Simulation summary

Compound; Space group; System; Theory; Remark; Result; lab value
C2 Hf3 Nb1 Si2; P3m1; -; EV93; -; density of states within about 0.4 eV of the Fermi level 0.402 states/eV per atom; -
Ag1 Au1 Co1 Pt1 Sn4; Cm; using the CoNiAuAgSn4 cell parameters; r2SCAN; -; density of states within about 0.2 eV of the Fermi level 0.449 states/eV per atom; -
Au1 Ni1 Pd1 Zn3; I4/mmm; -; r2SCAN+rVV10; -; density of states within about 0.4 eV of the Fermi level 0.307 states/eV per atom; -
Hg1 Mg4 S2 Te3; Cm; using the Cd4HgS2Te3 cell parameters; LAK; -; calculated band gap 1.72 eV; -
Ge1 Mg2 O4; I4/mmm; -; MS0; -; mean electron effective mass 0.30 m_e; -
Cd1 Mg1 S1 Te1; I-4m2; external pressure of 6 GPa; HSE06; doubtful: the average over energy may be far from the value at the Fermi level itself, and can even change the other way; density of states within about 0.2 eV of the Fermi level 0.024 states/eV per atom; -
Al2 Ga3 N6 Sc1; C222; -; r2SCAN; doubtful; hole mass (harmonic mean over directions) 2.674 m_e; -
Cd2 Mg1 O5 Zn2; I-4m2; ε_biax = +1.6% in the (001) plane; HSE06; -; "reflectance at 589 nm 16.18 %; refractive index at 589 nm 2.336; extinction coefficient at 589 nm 0.140; refractive index at 193 nm 1.894; extinction coefficient at 193 nm 0.415"; -
NbNiSi; Imma; -; PBEsol+DMFT; -; "largest lasting moment of a d shell in the paramagnet 0.091 μB; largest instantaneous moment of a d shell 1.721 μB; mass enhancement of the quasiparticles 1.227"; -
La8Sb3As2S3; C2/m; -; r2SCAN; -; "shortest distance from La to its first shell of neighbours 3.047 Å; longest distance from La to its first shell of neighbours 3.193 Å"; -
LaYFe2CSi2; Cm; -; r2SCAN; -; "shortest distance from C to its first shell of neighbours 1.780 Å; longest distance from C to its first shell of neighbours 1.783 Å"; -
CuNiSn; P-62m; on the lattice of PdNiSn; r2SCAN; -; density of states within about 0.2 eV of the Fermi level 0.536 states/eV per atom; -
C1 Te2; P4_2/mnm; external pressure of 2 GPa; TASK; -; mean electron effective mass 0.54 m_e; -
Mn1 P1 Sr1; P4/nmm; external pressure of 1.5 GPa; LDA; -; net magnetic moment 0.45 μB/atom; -
C1 O2; Pbcn; external pressure of 2 GPa; HSE06+D3; -; "lattice constant a 4.590 Å; lattice constant b 6.062 Å; lattice constant c 5.634 Å; density 1.865 g/cm³; mean distance to the nearest neighbour 1.161 Å; shortest distance from C to its first shell of neighbours 1.161 Å"; C1 O2 (solid, Pa-3) at ambient pressure: density = 1595.2 kg/m³ (173.15 K, solid at equilibrium with its vapour)
Ni9ZnSb2; I4/mmm; I4/mmm order with 56% unlike pairs; r2SCAN; -; formation energy -0.11 eV/atom; -
Zr5GaCd2; I4/mcm; -; PBEsol; -; density of states within about 0.4 eV of the Fermi level 1.204 states/eV per atom; -
Al1 Mn5 Pb2; I4/mmm; -; PBEsol+SOC; -; calculated band gap 0.00 eV; -
Ta3V2Al6; Cmmm; -; PET-OMAD-S (machine-learned potential); -; volume 15.4 Å³/atom; -
C2 Cs1 Ni1 Rb1; P-6m2; using the CsRbPtC2 cell parameters; HISS+SOC; -; calculated band gap 2.23 eV; -
Mg3Lu4Al; P4/mmm; on the lattice of Mg3Sc4Al; r2SCAN; -; bulk modulus 74 GPa; -
C8H7NSe2; P21; -; LDA; -; calculated band gap 0.92 eV; -
ZnGaAlS4; I-4; at 2 GPa; PBEsol; -; calculated band gap 2.93 eV; -
Al1 Co4 Ge1 Mn2; P4/mmm; -; PET-OMat-S (machine-learned potential); -; formation energy -0.33 eV/atom; -